DFT results

1. Nb2IrPd (P4/mmm), (110) surface, 7.9 Å film: DFT (LDA) near-Fermi-level density of states (DOS, window half-width ≈ 0.2 eV) 0.901 states/eV per atom
2. HfZrCu3(010) surface (Cmcm, #63), 12.6 Å thick layer: hybrid DFT (HSE06) near-Fermi-level density of states (DOS, window half-width ≈ 0.2 eV) 0.398 states/eV per atom
3. Ti4Rh5Al(110) surface (P4/mmm, #123), 8.2 Å thick layer: r2SCAN+SOC near-Fermi-level density of states (DOS, window half-width ≈ 0.2 eV) 0.827 states/eV per atom
4. OsO2Cl2 (I4/mmm, #139), two-dimensional (2D) nanosheet, 2-layer slab: r2SCAN+D3(BJ)-ATM (remark: doubtful) near-Fermi-level density of states (DOS, window half-width ≈ 0.2 eV) 0.587 states/eV per atom, electron spin polarization in an energy window around E_F -45.10 %, highest spin magnetic moment among all atomic sites 0.425 μB
5. CsEuS2 (R-3m, #166): DFT (PBEsol) near-Fermi-level density of states (DOS, window half-width ≈ 0.2 eV) 1.082 states/eV per atom, average v_F 1.313 10⁵ m/s, electron spin polarization in an energy window around E_F 99.99 %, highest spin magnetic moment among all atomic sites 6.212 μB
6. PdWP2(10-10) surface (P6_3/mmc, #194), 11.8 Å thick layer: hybrid DFT (HSE06) near-Fermi-level density of states (DOS, window half-width ≈ 0.2 eV) 0.280 states/eV per atom
7. Ti2PtAgAl2 (P-6m2, #187): hybrid DFT (HSE06) near-Fermi-level density of states (DOS, window half-width ≈ 0.2 eV) 0.574 states/eV per atom
8. Ru5Rh(10-10) surface (R32, #155), 4.0 Å thick layer: hybrid DFT (HSE06) near-Fermi-level density of states (DOS, window half-width ≈ 0.2 eV) 0.849 states/eV per atom
9. Nb(111) surface (Fd-3m, #227), 6.6 Å thick layer: DFT (r2SCAN) near-Fermi-level density of states (DOS, window half-width ≈ 0.2 eV) 0.833 states/eV per atom
10. Ca3Y (P4/nmm, #129): r2SCAN+SOC near-Fermi-level density of states (DOS, window half-width ≈ 0.2 eV) 1.269 states/eV per atom
11. Eu2PBr (R-3m, #166): DFT (r2SCAN) near-Fermi-level density of states (DOS, window half-width ≈ 0.2 eV) 1.911 states/eV per atom, average v_F 0.505 10⁵ m/s, electron spin polarization in an energy window around E_F 96.77 %, highest spin magnetic moment among all atomic sites 6.520 μB
12. Sc3PtGa2Al3 (P-62m): v2-sregTM near-Fermi-level density of states (DOS, window half-width ≈ 0.2 eV) 0.267 states/eV per atom
13. NbRhPtCu (I-4m2), (100) surface, 7.8 Å film: r2SCAN+D3(BJ)+SOC near-Fermi-level density of states (DOS, window half-width ≈ 0.2 eV) 0.961 states/eV per atom
14. SnTe3 (P4/mmm): DFT (LDA) near-Fermi-level density of states (DOS, window half-width ≈ 0.2 eV) 0.469 states/eV per atom
15. TaPd (P4/mmm, #123): DFT (PBEsol) near-Fermi-level density of states (DOS, window half-width ≈ 0.2 eV) 0.745 states/eV per atom, average v_F 5.417 10⁵ m/s, arithmetic mean of the Voigt and Reuss shear moduli 86.86 GPa, VRH Young's modulus 231.4 GPa, C11 413.6 GPa, C12 108.8 GPa
16. Ca3Ag2Zn(110) surface (P4/mmm, #123), 7.7 Å thick layer: r2SCAN+SOC near-Fermi-level density of states (DOS, window half-width ≈ 0.2 eV) 0.712 states/eV per atom